{"compound": "Ca3O6Pu", "space_group": "R-3", "method": "r2SCAN+U", "magnetic moment [μB/atom]": 0.2}
{"compound": "Cu2O2Tl", "space_group": "Imma", "method": "r2SCAN + SOC", "orbital moment of O with magnetisation in the [0 1 0.01] direction [Bohr magnetons]": -0.002, "O orbital moment for magnetization along the a axis [Bohr magnetons]": -0.001}
{"compound": "Ba2BiAlO6", "space_group": "R-3m", "method": "r2SCAN", "ΔE_hull [meV per atom]": 54, "cohesive energy (E_coh) [eV per atom]": 5.12, "density [g/cm³]": 7.08, "spin-orbit-corrected formation energy per atom [eV per atom]": -2.375}
{"compound": "AuSnY2", "space_group": "Amm2", "method": "r2SCAN", "per-atom electron population of the occupied Y(4d) states": 2.0, "occupied Y 4d band center relative to the Fermi level [eV]": -2.17, "per-atom electron population of the occupied Au(5d) states": 9.5, "occupied Au 5d band center relative to the Fermi level [eV]": -5.00, "per-atom electron population of the occupied Sn(5s) states": 1.4, "occupied Sn 5s band center relative to the Fermi level [eV]": -7.64}